Calculated properties

[r2SCAN+rVV10] a-InGaZnO4 with a surface OH coverage of 6.9 per nm², MoO2Cl2 adsorbed on a full inhibitor layer of butanethiol (bound by BuSH + OH* → C4H9S* + H2O; 5.2 per nm²), less one molecule per cell,, lateral cell area: 1.16 nm² (remark: not checked against measurements; one patch of a glass that a learned potential made; the slab has a lower form): molecular adsorption energy (negative if bound) = -0.70 eV
[ωB97X-D3(BJ)] gaseous Mo(iPrCp)H⁺, quartet, cation of: hydrido(isopropylcyclopentadienyl)molybdenum (remark: a ground state's spin is unsure): zero-point energy = 4.779 eV
[HSE06 on r2SCAN geometries] amorphous oxide with a metal composition of In:Ga:Zn = 2:1:2, O atom (bonded to 1 In and 3 Zn; 3.27 Å from the defect) at an O vacancy (charge 0; the missing O was bonded to 1 In, 1 Ga and 2 Zn; nearest metals Zn at 1.6 Å, Ga at 1.8 Å, Zn at 1.8 Å, In at 2.9 Å and Zn at 3.4 Å) (remark: such values missed their lab check; a learned potential made the glass): quadrupole coupling C_Q of ¹⁷O = -1.94 MHz
[RPBE//rev-vdW-DF2] the reaction Ir(CO)* → Ir* + CO* on Si-terminated IrSi(011) (axes b < a < c): activation barrier from the adsorbed reactant = 1.63 eV
[RPBE//r2SCAN+rVV10] bare TiN(100), reaction BuPO3H2 → O2P(OH)Bu* + H* (by O-H scission, with the H going to the surface's N; BuPO3H2 = butylphosphonic acid), 1.16 nm² cell (remark: not checked against measurements): reaction energy (from the separated reactants to the adsorbed products) = -0.68 eV
[r2SCAN-D4//ωB97X-D3(BJ)] gas-phase dissociative ionization e⁻ + SiCl3(dmae) → SiCl2(dmae)⁺ + Cl + 2 e⁻, dmae: 2-dimethylaminoethoxo (remark: not checked against measurements): thermochemical threshold energy at 0 K = 9.35 eV
[LAK on r2SCAN geometries] 3C-SiC (F-43m) with Ga on 1.56% of the Si sites (7.6×10²⁰ cm⁻³), periodic array of neutral dopants, at the undoped r2SCAN lattice, no spin-orbit coupling (remark: the same calculation in HSE06 missed its lab check): calculated change in the band gap on doping (between the host-like band edges) = -0.064 eV
[PBEsol] OH-terminated amorphous SiO2 (4.1 OH nm⁻²), band of the C-H stretch of CH2 bonded to C and N (the higher in wavenumber of 2 such; one mode per cell) at the reacting site before the step O-H* + O-Hf(NEtMe)3* → (O)2Hf(NEtMe)2* + HNEtMe (earlier: Hf(NEtMe)4 binds at O-H and loses NEtMe as HNEtMe), lateral cell size 1.5 nm² (remark: not checked against measurements; one small patch, and a learned potential made the glass): infrared intensity (per cell, field normal to the surface) = 2.7 km/mol
[r2SCAN] wurtzite Al0.75Sc0.25N alloyed with B at 8.33% of the cation sites, biaxially strained (-1%) (0001) film, single Al32Sc12B4N48 SQS, coherent polarization reversal through the layered hexagonal phase: spontaneous polarization (half the charge switched along c) = 124.6 μC/cm²
[r2SCAN] amorphous oxide with a metal composition of In:Ga:Zn = 2:1:3, Zn atom (bonded to 4 O; to 5 O without the defect; 2.34 Å from the defect) at interstitial H (charge +1; as a hydroxyl; nearest metals Zn at 2.3 Å, Zn at 2.3 Å, Zn at 2.7 Å, Zn at 2.7 Å and Ga at 2.8 Å) (remark: such values missed their lab check; a learned potential made the glass): quadrupole coupling C_Q of ⁶⁷Zn = 23.0 MHz, field-gradient asymmetry η = 0.65
[PBEsol] AlN(10-10) with NH2 and H coadsorbed one per site on all first-layer Al and N atoms respectively, band of the bend of NH bonded to Al and Hf (mixed with the rock of NH2 bonded to Al; the lower in wavenumber of 2 such; one mode per cell) at the reacting site after the step N-H* + Hf(NMe2)4 → N-Hf(NMe2)3* + HNMe2, lateral cell size 0.9 nm² (remark: the product may have lower forms): harmonic wavenumber = 673 cm-1
[HSE06//r2SCAN+rVV10] β-Si3N4(0001) with 6.0 NH2 and 6.0 NH per nm², after replacing 0.7 NH2 per nm² by Br, reaction NH2(surface) + HBr(g) → Br(surface) + NH3(g), 1.50 nm² cell (remark: not checked against measurements): mean reaction energy (from zero up to this coverage) = -0.37 eV
[PBEsol (partly with r2SCAN force constants) + T-matrix and Boltzmann transport] diamond cubic Si (space group Fd-3m), Zn on Si's site, neutral, 2 unpaired electrons, 1e20 defects/cm³ (remark: the same calculation in r2SCAN missed its lab check; leaves out scattering by the defect's spin or reorientation; rough, as its electronic state depends on the k-points): mean phonon-defect scattering rate from the force-constant change alone (1 THz) = 0.39 ns⁻¹, mean phonon-defect scattering rate from the force-constant change alone (1.5 THz) = 2.2 ns⁻¹, mean phonon-defect scattering rate from the force-constant change alone (2 THz) = 8.8 ns⁻¹, mean phonon-defect scattering rate from the force-constant change alone (3 THz) = 130 ns⁻¹, mean phonon-defect scattering rate from the force-constant change alone (4 THz) = 110 ns⁻¹, mean phonon-defect scattering rate from the force-constant change alone (6 THz) = 93 ns⁻¹
[HSE06] anatase (TiO2), interstitial B atom (B_i), Δμi = 0 for all elements, relative to the elemental phases (remark: a lower state may be missing; not checked against measurements): formation energy with Fermi level in mid gap = -5.35 eV, most stable charge with Fermi level in mid gap = 3 e, formation energy with Fermi level at valence band top (charge +3) = -10.87 eV
[ωB97M-V//ωB97X-D3(BJ)] dissociation of gaseous NH2I⁺ into NH2 and I⁺ (remark: not checked against measurements): dissociation energy at 0 K = 3.18 eV
[ωB97M-V//ωB97X-D3(BJ)] dipolar dissociation (DD) channel e⁻ + InCl(PH3) → Cl⁻ + [In(PH3)]⁺ + e⁻ (gas phase) (remark: not checked against measurements): thermochemical threshold energy at 0 K = 6.12 eV
[HSE06] diamond-cubic Ge (space group Fd-3m), vacancy of Ge next to a vacancy of Ge, at the measured lattice, charge -2, spin 1, about C2h symmetry, nucleus: Ge with 4 Ge at 2.45 to 2.49 Å, 2.49 Å from the atom with the most spin, mean of 4 alike (remark: the ground state is unsure; probably depends on the cell's size): net spin on the atom (in its Voronoi cell) = 0.028 electrons, net s spin on the atom (in its PAW sphere) = 0.003 electrons, net p spin on the atom (in its PAW sphere) = 0.011 electrons, net d spin on the atom (in its PAW sphere) = 0.001 electrons
[r2SCAN+rVV10//rev-vdW-DF2] reaction Mo((CH3)3CN)2(N(CH3)2)(NH)* → Mo((CH3)3CN)2(N(CH3)2)* + NH* on Mo/N-terminated β-Mo2N(001) (remark: this method puts whole depositions too far uphill; the program warned about an electronic state): reaction energy (each species adsorbed separately) = 0.18 eV
[optB88-vdW//rev-vdW-DF2] C2H5* → CH3CH* + H* on Si/Ti-terminated Ti5Si3(0001) (remark: not checked against measurements; the program warned about an electronic state): reaction energy (each species adsorbed separately) = -0.70 eV
[rev-vdW-DF2] RhAl(110), Al/Rh-terminated: CN* → C* + N*: C-N distance in the transition state (breaking bond) = 2.05 Å, magnitude of the transition state's imaginary frequency (rigid slab) = 378 cm-1, net Bader charge on the adsorbate in the transition state = -1.96 e, zero-point correction to the forward barrier = -0.06 eV
[harmonic transition-state theory on RPBE//rev-vdW-DF2] reaction Mo(CH2CHCH2)Cp(CO)2* → Mo(cyclo[CCHCHCHCH])(CH2CHCH2)(CO)2* + H* on Mo(110) precovered with 1.7 CH2CHCH2 per nm², simulation cell of 1.75 nm² in the surface plane (remark: an adsorbed state may be short-lived; may be too fast, as any rise to the separated fragments isn't counted): log10 of the forward rate constant in s⁻¹ (200 °C) = -1.2, log10 of the forward rate constant in s⁻¹ (300 °C) = 1.2, log10 of the forward rate constant in s⁻¹ (400 °C) = 2.9
[LAK + Boltzmann transport] hcp ruthenium (11-20) surface with 3.8 chlorine atoms per square nanometer, deposited at random sites and annealed, sample-averaged (N = 2), 80 Å² surface area per cell (remark: the same calculation in r2SCAN missed its lab check; the samples are probably one ordered structure): diffuseness 1 - p of electron scattering (share of drift momentum lost, 0 if specular) = 0.782, added resistivity times thickness per surface of a thick film (averaged over current directions) = 6.00 μΩ cm nm, added resistivity times thickness per surface of a thick film (current along [0001]) = 3.07 μΩ cm nm, added resistivity times thickness per surface of a thick film (current along [1-100]) = 8.93 μΩ cm nm
[LAK on r2SCAN geometries] amorphous In-Ga-Zn oxide (In:Ga:Zn = 2:2:1), Ga atom (bonded to 5 O; 2.71 Å from the defect) at interstitial H (charge +1; as a hydroxyl; nearest metals Ga at 2.5 Å, Ga at 2.5 Å, In at 2.6 Å, Ga at 2.7 Å and In at 3.1 Å) (remark: such values missed their lab check; a learned potential made the glass): quadrupole coupling C_Q of ⁷¹Ga = 14.1 MHz
[RPBE//rev-vdW-DF2] NH2_ads → NH_ads + H_ads on silicon-terminated tetragonal WSi2(112) (remark: the surface itself rearranges): activation barrier from the adsorbed reactant = 1.94 eV